First-principles data

Compound	Symmetry	Theory	Formation energy [eV per atom]
trigonal Y2PtSe2	P-3m1	r²SCAN	-1.53